Computed values

layered hexagonal GaN alloyed with Ca and Hf (16.7% and 16.7% of the cation sublattice, respectively), flat layers imposed, fully relaxed Ga32Ca8Hf8N48 supercell, one special quasi-random structure
functional: r2SCAN+rVV10
remark: not checked against measurements
a: 3.497 Å
c-axis lattice constant: 4.661 Å

reaction Mo(cyclo[CCHCHCHCH])(Cp)* → Mo(Cp)* + cyclo[CCHCHCHCH]* on Mo(110)
functional: optB88-vdW//rev-vdW-DF2
remark: the same calculation in rev-vdW-DF2 missed its lab check
transition-state energy relative to the adsorbed reactant: 0.88 eV

3C-silicon carbide [F-43m], Li dopant on a C site (Li_C), q = +3, Li relaxed off-site to a vacancy–interstitial-like geometry, no electron–phonon scattering, defect density 1e20 cm⁻³
functional: PBEsol (partly with r2SCAN force constants) + T-matrix and Boltzmann transport
remark: the same calculation in r2SCAN missed its lab check on dopants that give free carriers; the defect's scattering is probably a little low; from a small supercell, whose images affect the defect strongly
mean phonon-defect scattering rate τ⁻¹ at 2 THz from the force-constant perturbation VK alone: 0.57 ns⁻¹
mean phonon-defect scattering rate τ⁻¹ at 3 THz from the force-constant perturbation VK alone: 4.5 ns⁻¹
mean phonon-defect scattering rate τ⁻¹ at 4 THz from the force-constant perturbation VK alone: 36 ns⁻¹
mean phonon-defect scattering rate τ⁻¹ at 6 THz from the force-constant perturbation VK alone: 200 ns⁻¹
mean phonon-defect scattering rate τ⁻¹ at 8 THz from the force-constant perturbation VK alone: 140 ns⁻¹
mean phonon-defect scattering rate τ⁻¹ at 12 THz from the force-constant perturbation VK alone: 130 ns⁻¹

methylated a-SiO2 slab modeling SiOCH, bearing 2.8 Si-CH3 groups and 1.4 OH groups per nm², reaction O-H* + Ru(acac)3 → O-Ru(acac)2* + Hacac (Ru(acac)3 = tris(acetylacetonato)ruthenium) at a full inhibitor layer of (dimethylamino)trimethylsilane (bound by SiMe3(NMe2) + H* → SiC3H9* + C2H7N; 0.7 per nm²), 10 Pa gas pressure, 1.45 nm² cell
functional: transition-state theory on HSE06-D3(BJ)//r2SCAN+rVV10
remark: not checked against measurements; an unconfirmed saddle; crowded by its periodic images; one patch of a glass that a learned potential made; the separated products may be too high; the slab may have a lower form; with estimated vibrations
log₁₀ of the net reaction rate per surface site (s⁻¹) at 150 °C, side reactions ignored: -13.7
log₁₀ of the net reaction rate per surface site (s⁻¹) at 250 °C, side reactions ignored: -11.3
log₁₀ of the net reaction rate per surface site (s⁻¹) at 350 °C, side reactions ignored: -10.0

amorphous HfO2 with 6.7 OH per nm², surface Hf atom (bonded to 6 O and H; 3.3 Å below the adsorbate-free surface's top heavy atom) beside intact adsorbed SiHMe3, coverage 0.84 per nm²
functional: HSE06 ΔSCF on r2SCAN+rVV10 geometries
remark: its lab check passed, but had no case like this; one small patch, and a learned potential made the glass; its calibration, in a metal, may not carry over; less sure for a transition metal in a compound
Hf 4f7/2 core ionization energy (relative to the vacuum level of the surface with no adsorbate, calibrated using one experimental peak): 20.72 eV

gaseous N,N'-dimethyl-2,4-pentanediimine (enamine) (Hnacnac), N atom (bonded to H and 2 C; donating an H bond to N), free gas-phase molecule
functional: RPBE ΔSCF on r2SCAN+rVV10 geometries
N 1s XPS binding energy on the vacuum scale with single-line experimental calibration: 404.30 eV
N 1s CLS relative to N coordinated to 3 H in an isolated NH3 molecule: -1.22 eV

hydroxylated α-Al2O3(0001) with 15.3 bridging OH/nm², reaction O-H* + O-Mg(C5H5)* → (O)2Mg* + CpH (later ligand exchange; following O-H* + MgCp2 → O-Mg(C5H5)* + CpH; the grafted Mg is bonded to one O and two OH of the surface), surface cell area 1.37 nm²
functional: r2SCAN+rVV10
remark: not checked against measurements
energy of reaction to the separated products: 1.69 eV
reaction energy to the adsorbed products, before desorption: 0.79 eV
desorption energy E_des (gaseous product): 0.90 eV

pair of neutral Zr and Tl atoms in vacuum, lowest electronic state obtained, classical binary collision, repulsive part of the potential only, energy in the centre-of-mass frame
functional: scalar-relativistic CCSD(T)
remark: not checked against measurements; less sure, as one determinant describes the pair poorly
transport cross section at 100 eV: 5.66 Å²

rutile MgF2 [P42/mnm], Mo on Mg's site
functional: HSE
remark: a further charge may be stable; the carriers may be the host's own; a charge may not be stable
highest stable charge state: 3 e

indium gallium oxide (amorphous, 2 In per 1 Ga), In atom (neighbours O at 2.11, 2.17, 2.23, 2.26, 2.38 and 2.61 Å; H at 1.86 Å; nearest metal Ga at 3.00 Å; 1.86 Å from the defect) at an O vacancy holding one H (charge -1; as H on metal; the missing O was bonded to 2 In and 1 Ga; nearest metals In at 1.4 Å, In at 1.9 Å, Ga at 2.2 Å, In at 3.4 Å and In at 3.4 Å)
functional: HSE06 ΔSCF on r2SCAN geometries
remark: not checked against measurements; a learned potential made the glass; metals trap two of the electrons, and in HSE06 such forms are almost never as stable as charge +1; without the cell's charged background, about 0.2 eV higher per unit of positive charge
ΔEB(In 3d) with respect to the pristine-film In average: -0.46 eV

CCHCHC adsorbate on the N/Ti-terminated TiN(100) facet
functional: RPBE//rev-vdW-DF2
remark: the same calculation in rev-vdW-DF2 missed its lab check
energy of formation from CH4(g) and H2(g): 8.37 eV

2nd intermediate of Si-O scission in SiO2 wet etching (etchant HF, water solvent, cluster model Si(OSiH3)F2-OSiH3), 2 further explicit waters, etchant at 1 mol/L, associative path; at this point: adduct
functional: ωB97M-V/SMD//B3LYP-D4
Wiberg index of the scissile Si–O bond to the leaving group: 0.43
IAO-derived charge of the silicon center: 2.03 e
leaving O atom charge (IAO): -0.86 e

H-covered Ge(001)-2×1, with its top layer of Si, reaction H* + H* → H2(g) (recombinative desorption) at the two atoms of one dimer (Si-H and Si-H), surface cell area 2.56 nm²
functional: rev-vdW-DF2//r2SCAN+rVV10
remark: r2SCAN+rVV10 missed its lab check on barriers
activation energy barrier (Ea): 2.42 eV
reverse reaction barrier relative to the adsorbed product state: 0.63 eV

CuAl(100) surface [C2/m], outer planes as cut: Cu/Cu/Al/Al at depths of 0.0/0.2/1.0/1.3 Å, axes: 12.1 × 4.1 × 6.9 Å
functional: RPBE//rev-vdW-DF2
remark: not checked against measurements
WF: 4.01 eV

bare zinc-blende ZnS(110), surface Zn atom (bonded to 3 S; 0.5 Å below the surface's top heavy atom; one of 6 alike)
functional: PBEsol ΔSCF on r2SCAN+rVV10 geometries
remark: its lab check passed, but had no case like this
XPS chemical shift of Zn 2p3/2 from the substrate component: 0.34 eV

SrIrIn2 [Cmcm], r2SCAN cell and atomic positions, with b > c > a
functional: HSE
resistivity–mean free path product for transport along a, constant-λ approximation: 13.0 ×10⁻¹⁶ Ω m²
ρ₀λ product along b (constant mean free path approximation): 33.5 ×10⁻¹⁶ Ω m²
c-axis ρ₀λ figure of merit in the constant-mean-free-path approximation: 14.8 ×10⁻¹⁶ Ω m²
ρ×λ figure of merit (constant mean free path, from the isotropic average of the conductivity tensor): 17.2 ×10⁻¹⁶ Ω m²